First-principles data

The reaction O-H* + SiCl4 → O-SiCl3* + HCl (first ligand exchange) on Si(100)-(2×1) with one Si–OH and one Si–H on every dimer (same-side OH ordering along the row) (1.18 nm² cell) was studied in transition-state theory on HSE06-D3(BJ)//r2SCAN+rVV10 with a CCSD(T) cluster correction (remark: r2SCAN+rVV10 missed its lab check on barriers), where its log10 of the rate constant of crossing the barrier in s⁻¹ (from the adsorbed state, 300 °C) equals 6.2 and its log10 of the rate constant of crossing the barrier in s⁻¹ (from the adsorbed state, 400 °C) equals 7.0.

Within transition-state theory on ωB97M-V//r2SCAN+rVV10 with a CCSD(T) cluster correction, the etch step (*O)3Si(OH) + H2O(g) + H2O(g) → (*O)2Si(OH)2 + *OH + H2O(g) (H2O breaking the Si-O back bond, with a second H2O as the proton's relay) on α-cristobalite SiO2(101) with 4.9 single silanols per nm² (1.63 nm² cell) (remark: r2SCAN+rVV10 missed its lab check on barriers; a higher saddle may lie on the way; the products lie above the transition state) is found to have a log10 of the rate constant of crossing the barrier in s⁻¹ (from the adsorbed state, 25 °C) of -17.7, a log10 of the rate constant of crossing the barrier in s⁻¹ (from the adsorbed state, 250 °C) of -4.9 and a log10 of the rate constant of crossing the barrier in s⁻¹ (from the adsorbed state, 600 °C) of 1.9.